Calculated properties

Crystal & System & Method & Remark & Result \\
\hline
non-crystalline Al2O3 with 7.2 surface OH groups per square nanometer & tricarbonyl(trimethylenemethane)ruthenium adsorbed on a full inhibitor layer of (dimethylamino)trimethylsilane (bound by SiMe3(NMe2) + H* → SiC3H9* + C2H7N; 2.7 per nm²), 1.11 nm² periodic slab model & HSE06-D3(BJ)//r2SCAN+rVV10 & not checked against measurements; one patch of a glass that a learned potential made; the slab has a lower form & adsorption energy for molecular (undissociated) adsorption, negative if favorable -0.70 eV \\
Ge–O scission by HF(aq) + H3O⁺(aq) in the Ge(OH)2F-OSiH3 cluster representing the oxide of SiGe & associative mechanism, 3 additional explicit waters, preformed etchant complex at 1 mol/L & PBE0-D3(BJ)/SMD//B3LYP-D4 & this method missed its lab check & Gibbs free energy of the reactant complex relative to the separated reactants at 25 °C 24.8 kJ mol⁻¹; Gibbs free energy at 25 °C of adduct intermediate Int1 referenced to the infinitely separated reactants 19.6 kJ mol⁻¹; Gibbs energy ΔG of the 2nd intermediate (addition complex) relative to the infinitely separated reactants at 25 °C 3.1 kJ mol⁻¹; relative Gibbs energy of TS3 at 25 °C (Ge-O bond formation and H transfer, separated reactants = 0) 40.0 kJ mol⁻¹; Gibbs energy ΔG at 25 °C of the third intermediate (an adduct) referenced to infinitely separated reactants 8.5 kJ mol⁻¹; relative Gibbs energy of TS4 (2 H transfers, 25 °C, separated reactants taken as zero) 21.6 kJ mol⁻¹ \\
Co adatom at a close-packed Cu(100) step & - & r2SCAN+rVV10 & this method missed its lab check on barriers & upper-terrace diffusion barrier (hopping) 0.630 eV; energy barrier for hops parallel to the step, at its lower edge 0.385 eV; step-descent barrier by hopping, from the upper step edge 0.998 eV; saddle-point energy for hopping down the step relative to the terrace-diffusion saddle point 0.454 eV; push-out barrier for step descent, from the upper edge 0.581 eV; Ehrlich–Schwoebel barrier for exchange (step-descent saddle energy minus terrace saddle energy) 0.037 eV \\
gas-phase dissociative electron attachment e⁻ + SiH3(NHtBu) → SiH3 + NHtBu⁻ & - & r2SCAN-D4//ωB97X-D3(BJ) & not checked against measurements & thermochemical reaction threshold ΔE(0 K) 3.14 eV \\
a Ge vacancy near the interface of pseudomorphic Si0.5Ge0.5 on Si(001) & 2.1 Å into the Si0.5Ge0.5 from interface 1, at a site bonded to 2 Ge + 2 Si & TASK & one site in one model; the same calculation in HSE06 missed its lab check & effective electron correlation energy, U_eff, of the defect in charge state -1 0.12 eV \\
bare Mo(110) & Cl atom (bonded to 3 Mo of the surface) of the adsorbed product of the step TaCl5 → TaCl4* + Cl*, coverage 0.89 per nm² & RPBE ΔSCF on r2SCAN+rVV10 geometries & its lab check passed, but had no case like this; the product may have lower forms & binding energy of the Cl 2p3/2 photoemission line (zero at the Fermi level, calibrated using one measured line) 199.33 eV \\
CH3CHCH2 adsorbed on Mo/Si-terminated tetragonal MoSi2(110) & - & detailed balance with unit sticking on r2SCAN+rVV10//rev-vdW-DF2 & the same calculation in rev-vdW-DF2 missed its lab check on binding energies & log10(kd/s⁻¹) for desorption at 200 °C 3.4; log10(kd/s⁻¹) for desorption at 300 °C 6.0; log10(kd/s⁻¹) for desorption at 400 °C 7.8 \\
interstitial H at the Σ3 (111)[1-10] STGB in CsCl-structured RuAl & solute coverage of 1.62 nm⁻² & r²SCAN & not checked against measurements & ΔE_seg, most stable site, referenced to the like site in bulk RuAl (negative for binding) -0.05 eV \\
perovskite-structured SrZrO3 & orthorhombic Pnma, zero stress & r2SCAN+rVV10 & not checked against measurements & average bond length at the Sr sites 2.671 Å; shortest nearest-neighbour bond length at Sr sites 2.510 Å; effective CN of Sr atoms 7.8; largest strontium shift from the ideal position 0.18 Å; average bond length at the Zr sites 2.097 Å; shortest nearest-neighbour bond length at Zr sites 2.096 Å \\
hydrolytic cleavage of the scandium–oxygen bond of the Sc2O3 model compound Sc(OH)2(H2O)-OSc(OH)2(H2O) by H3O⁺ in aqueous acid & 3 additional explicit water molecules, 1 M etchant, hydrolysis & ωB97M-V/C-PCM//B3LYP-D4 & this method missed its lab check; includes the metal's uptake of water; the metal may hold too few waters; forms with a further bridge, which can be much lower, were left out & Gibbs free energy of the reactant complex relative to the separated reactants at 25 °C -148.3 kJ mol⁻¹; transition-state Gibbs energy with respect to the separated reactants (Sc–O scission, 25 °C) -69.7 kJ mol⁻¹; relative free energy of the product complex (PC) at 25 °C, with the sum of the isolated reactants set to zero -68.3 kJ mol⁻¹ \\
adsorbate-free InN(11-20) & reaction Mg (adatom) + In (top layer) → Mg (top layer) + In (adatom) (an adatom's exchange into the top layer), 1.40 nm² simulation cell & transition-state theory on HSE06-D3(BJ)//r2SCAN+rVV10 & not checked against measurements & log10 k (k in s⁻¹) at 400 °C 8.0; log10 k (k in s⁻¹) at 550 °C 8.8; log10 k (k in s⁻¹) at 700 °C 9.4 \\
reaction Me-amd* → CH3NC(CH3)NCH2* + H* on Ru(10-11) & Me-amd: N,N'-dimethylacetamidinate & optB88-vdW//rev-vdW-DF2 & not checked against measurements & ΔE of reaction with adsorbates at infinite separation -0.25 eV \\
gas-phase dissociation InH(NEt2)⁻ → In(NEt2)⁻ + H & - & ωB97M-V//ωB97X-D3(BJ) & not checked against measurements & ΔE of dissociation at 0 K 2.67 eV \\
the reaction Ir(CH2CHCH2)* + O* → Ir(CH2CCH2)* + OH* on Ir(111) & - & r2SCAN+rVV10//rev-vdW-DF2 & this method puts whole depositions too far uphill & ΔE of reaction with adsorbates at infinite separation 0.60 eV \\
one As atom filling a single Ni vacancy 0.5 Å beneath the Ni/Si-terminated (111) facet of NiSi & arsenic atom shifts off its nominal site on relaxing, crystal axes b < a < c & r2SCAN+rVV10 on rescaled rev-vdW-DF2 geometries & the same calculation in rev-vdW-DF2 missed its lab check on pure metals & substitution energy ΔE_sub (As source: AsH3 gas minus 3/2 H2, Ni sink: bulk ferromagnetic Ni) 0.00 eV \\
Pbca-phase ZrO2:Si (Si on 6.25% of cation sites) containing uncompensated vacancies on 3.12% of O sites & cell and ions relaxed to zero stress, single Zr30Si2O62 SQS cell & r2SCAN+rVV10 & - & average effective coordination number of Si 3.3; d_mean(Si), bond length 1.760 Å; average effective coordination number of Zr 6.6; d_mean(Zr), bond length 2.143 Å; average effective coordination number of O 3.2; d_mean(O), bond length 2.107 Å \\